DFT results

r2SCAN's bands fitted to HSE06's (with spin-orbit coupling) run on CdPo (space group #216) finished: HSE06+SOC band gap of the bands used (negative for band overlap) = 0.00 eV
r2SCAN's bands fitted to HSE06's (with spin-orbit coupling) run on Cu2Sc2O2SeS (space group P4mm), temperature: 600, bands: hse06, doping: 21 finished: HSE06+SOC band gap of the bands used (negative for band overlap) = 2.32 eV
r2SCAN's bands fitted to HSE06's (with spin-orbit coupling) run on CaC2 (space group Pa-3), temperature: 600, bands: hse06, doping: 21 finished: HSE06+SOC band gap of the bands used (negative for band overlap) = 4.59 eV
r2SCAN's bands fitted to HSE06's (with spin-orbit coupling) run on InGaTe2 (space group #160), temperature: 600, bands: hse06, doping: 19 finished: HSE06+SOC band gap of the bands used (negative for band overlap) = 0.65 eV
r2SCAN's bands fitted to HSE06's (with spin-orbit coupling) run on ZrIBr (space group Cm), temperature: 900, bands: hse06, doping: 19 finished: HSE06+SOC band gap of the bands used (negative for band overlap) = 0.94 eV
r2SCAN's bands fitted to HSE06's (with spin-orbit coupling) run on BiGeTe3 (space group #36), temperature: 900, bands: hse06, doping: 20 finished: HSE06+SOC band gap of the bands used (negative for band overlap) = 0.20 eV
r2SCAN's bands fitted to HSE06's (with spin-orbit coupling) run on Mg5Bi2Sb8 (space group #98), temperature: 900, bands: hse06, doping: 19 finished: HSE06+SOC band gap of the bands used (negative for band overlap) = 1.05 eV
r2SCAN's bands fitted to HSE06's (with spin-orbit coupling) run on Ga2GeSi5As2 (space group #166), temperature: 300, bands: hse06, doping: 20 finished: HSE06+SOC band gap of the bands used (negative for band overlap) = 0.54 eV
r2SCAN's bands fitted to HSE06's (with spin-orbit coupling) run on Ru16Ge7Si9 (space group R3), temperature: 600, bands: hse06, doping: 19 finished: HSE06+SOC band gap of the bands used (negative for band overlap) = 0.55 eV
r2SCAN's bands fitted to HSE06's (with spin-orbit coupling) run on HfMoTeSe3 (space group #164), temperature: 300, bands: hse06, doping: 20 finished: HSE06+SOC band gap of the bands used (negative for band overlap) = 0.17 eV
r2SCAN's bands fitted to HSE06's (with spin-orbit coupling) run on CsScSe2 (space group #166), temperature: 600, bands: hse06, doping: 21 finished: HSE06+SOC band gap of the bands used (negative for band overlap) = 2.06 eV
r2SCAN's bands fitted to HSE06's (with spin-orbit coupling) run on SrCdO2 (space group #166), temperature: 600, bands: hse06, doping: 21 finished: HSE06+SOC band gap of the bands used (negative for band overlap) = 3.16 eV
r2SCAN's bands fitted to HSE06's (with spin-orbit coupling) run on beta-MoGe2 finished: HSE06+SOC band gap of the bands used (negative for band overlap) = -0.77 eV
r2SCAN's bands fitted to HSE06's (with spin-orbit coupling) run on CaTe2 (space group #205), temperature: 600, bands: hse06, doping: 21 finished: HSE06+SOC band gap of the bands used (negative for band overlap) = 2.46 eV
r2SCAN's bands fitted to HSE06's (with spin-orbit coupling) run on Ca2FePdH6 (space group #164) finished: HSE06+SOC band gap of the bands used (negative for band overlap) = 1.80 eV
r2SCAN's bands fitted to HSE06's (with spin-orbit coupling) run on KSn2SbSe6 (space group #162), temperature: 600, bands: hse06, doping: 21 finished: HSE06+SOC band gap of the bands used (negative for band overlap) = 0.99 eV
r2SCAN's bands fitted to HSE06's (with spin-orbit coupling) run on Li3Hf5Co3Ni2Ge5 (space group C2), temperature: 600, bands: hse06, doping: 21 finished: HSE06+SOC band gap of the bands used (negative for band overlap) = 1.30 eV
r2SCAN's bands fitted to HSE06's (with spin-orbit coupling) run on monoclinic CaGe2O5 finished: HSE06+SOC band gap of the bands used (negative for band overlap) = 4.73 eV